Computed values

With PBEsol on r²SCAN geometries, we obtain for a substitutional silicon impurity in Ir in Fm-3m (remark: not checked against measurements) a solution energy of Si relative to bulk Si of -0.63 eV.
Calculations on the precursor complex in the gas-phase ligand metathesis of PtCl2(CO)2 with SiH3N(CH3)2 yielding Pt(N(CH3)2)Cl(CO)2 and SiH3Cl (singlet) with PBE0-D3(BJ)//ωB97X-D3(BJ) (remark: not checked against measurements) yield an enthalpy at 298 K with respect to the infinitely separated reactants of -28.3 kJ/mol.
With B2GP-PLYP-D3(BJ)//ωB97X-D3(BJ), we obtain for the gas-phase ion-pair formation e⁻ + SnH2(CF3) → SnH(CF3)⁺ + H⁻ + e⁻ (remark: not checked against measurements) a 0 K thermochemical limit for the reaction of 10.28 eV.
With r²SCAN, we obtain for an O atom (bonded to 3 Ga and 1 Zn; to 2 Ga and 1 Zn without the defect; 3.24 Å from the defect) at interstitial H (charge -1; as a hydroxyl; nearest metals Ga at 2.4 Å, Zn at 2.6 Å, Ga at 2.6 Å, Ga at 2.6 Å and In at 2.9 Å) in amorphous In-Ga-Zn oxide (In:Ga:Zn = 2:1:1) (remark: such values missed their lab check; a learned potential made the glass; the structure isn't a minimum in HSE06; metals trap two of the electrons, and in HSE06 such forms are almost never as stable as charge +1; includes a lasting rearrangement of the glass) a C_Q(¹⁷O) of 4.70 MHz and an asymmetry parameter of the nuclear quadrupole interaction of 0.20.
With r²SCAN ΔSCF on r²SCAN+rVV10 geometries, we obtain for a Si atom (bonded to 3 Cl and Si; one of 2 alike) of intact adsorbed Si2Cl6 on clean (0001)-oriented α-Al2O3 surface (coverage 0.73 per nm²) (remark: not checked against measurements; at best metastable, as a reacted form is lower) a Si 2p3/2 CLS vs. the Si site with 3 Cl and one Si as bonded neighbors in gas-phase Si2Cl6 of 0.00 eV, an initial-state contribution to the Si 2p3/2 core-level shift relative to Si bonded to 3 Cl and Si in gas-phase Si2Cl6 of 0.92 eV and a Si 2p3/2 BE shift due to final-state effects (ref. Si bound to 3 Cl and Si in Si2Cl6 vapour) of -0.92 eV.
Calculations on a 5-atom cluster of copper on an α-cristobalite SiO2(101) slab terminated with 4.9 single silanols nm⁻² (unreacted with the surface) with PBEsol (remark: the same calculation in r2SCAN+rVV10 missed its lab check; may include a change of the surface itself; the flat form isn't level) yield an energy of the heaped or upright form less the flat-lying form of 0.13 eV.
With ωB97M-V//ωB97X-D3(BJ), we obtain for the homogeneous gas-phase protolytic reaction between WOCl4 and HCOOH producing WO(HCOO)Cl3 and HCl (remark: this method missed its lab check on activation energies; the saddle lies below the separated products) an activation enthalpy at 298 K relative to the separated reactants on the singlet surface of -12.8 kJ/mol.
Calculations on the reaction NH3(g) + CH3* → NH2* + CH4(g) (exchange with a surface group; the molecule's H atom bonds to the surface group's C atom, and the rest of the molecule stays on the surface) at a surface Ga atom on otherwise hydrogen-covered GaN (0001) face with a single Sc atom incorporated at the closest equivalent outermost-layer site not directly bonded to the reaction center (H on three top atoms in four, a neighbouring Ga bears H, 1.05 nm² cell) with ωB97M-V//r²SCAN+rVV10 (remark: not checked against measurements; the barrier may be largely the molecule's release from another site; the surface rearranged as it relaxed) yield an activation energy from the adsorbed state of 1.76 eV, a transition-state energy relative to the separated reactants of 0.56 eV and a reverse barrier from the adsorbed products of 0.36 eV.
Calculations on an O atom (bonded to 3 In; 2.06 Å from the defect) at an O vacancy holding two H (charge +2; as one H on metal and a hydroxyl; the missing O was bonded to 1 In and 3 Zn; nearest metals In at 2.0 Å, Zn at 2.1 Å, Zn at 2.3 Å, Zn at 2.8 Å and Zn at 3.1 Å) in a-InGaZnO (In:Ga:Zn = 3:1:1) with r²SCAN (remark: such values missed their lab check; a learned potential made the glass) yield a C_Q(¹⁷O) of 4.12 MHz and an asymmetry parameter of the nuclear quadrupole interaction of 0.72.
Calculations on an ordered monolayer of the alcohol C8H18O (R-OH → RO* + H*, R = octyl, H* on a surface anion) on bare m-WO3(001) surface (1.84 molecules per nm², 1 per cell) with rev-vdW-DF2 (remark: protons moved, so the layer isn't quite the equation's product) yield a number of gauche dihedrals in the tail chains of 0 per cell, an average number of bonds formed with the substrate of 1 per molecule and an O(molecule)–W(surface) bond length of 2.25 angstrom.
With transition-state theory on rev-vdW-DF2//r²SCAN+rVV10, we obtain for the reaction [C5H7O2]* + Ru(tmm)(CO)3 → [C5H7O2]Ru(tmm)(CO)2* + CO (Ru(tmm)(CO)3 = tricarbonyl(trimethylenemethane)ruthenium) at a full inhibitor layer of acetylacetone (enol) (bound by Hacac → C5H7O2* + ½ H2; 3.3 per nm²), less one molecule per cell, on clean (110) facet of Mo (1.54 nm² cell, gas at 10 Pa) (remark: not checked against measurements; from a constrained structure, not a true saddle; the constraint may raise the top; with estimated vibrations) a log10(k/s⁻¹) from the adsorbed state at 250 °C of 0.4.
With LAK on r²SCAN geometries, we obtain for an In atom (bonded to 6 O; 3.66 Å from the defect) at an O vacancy (charge 0; the missing O was bonded to 2 In and 2 Zn; nearest metals Zn at 1.7 Å, In at 1.8 Å, In at 2.1 Å, Zn at 2.9 Å and Zn at 3.5 Å) in amorphous ternary oxide containing indium and zinc in a mole ratio of 1 to 2 (remark: such values missed their lab check, which had only other elements; a learned potential made the glass; it may ionize in a larger cell) a C_Q (e²qQ/h) of ¹¹⁵In of 271 MHz.
Calculations on zirconium incorporated at one Si lattice site 0.5 Å beneath the Si-terminated (112) surface of MoSi2 (tetragonal) (Zr relaxes off the site) with BEEF-vdW on rescaled rev-vdW-DF2 geometries (remark: the same calculation in rev-vdW-DF2 missed its lab check on pure metals) yield a formation energy of substitutional Zr on the Si site (referenced to the elemental solids) of -0.23 eV and a segregation energy relative to the equivalent site 4.4 Å below the surface (negative if this site is favored) of -1.57 eV.
Calculations on the unimolecular decomposition of CCl2Br2(g) to CClBr2(g) and Cl(g) with r²SCAN-D4//ωB97X-D3(BJ) (remark: not checked against measurements) yield a D_0 of 2.72 eV.
With transition-state theory on CCSD(T)//PBE0-D3(BJ), we obtain for the gas-phase reaction WO2I2 + NH3 → WO2I(NH2) + HI (remark: not checked against measurements; the barrier from the reactants' complex may be much higher) a common logarithm of the pseudo-unimolecular rate constant in s⁻¹ at 200 °C with the co-reactant at 100 Pa of -6.2, a common logarithm of the pseudo-unimolecular rate constant in s⁻¹ at 300 °C with the co-reactant at 100 Pa of -4.7 and a common logarithm of the pseudo-unimolecular rate constant in s⁻¹ at 400 °C with the co-reactant at 100 Pa of -3.6.
Calculations on gaseous Ge(O)Me (name: methyloxogermanium) with ωB97M-V//ωB97X-D3(BJ) (remark: not checked against measurements; spin-contaminated) yield a vertical ionization energy of 9.03 eV.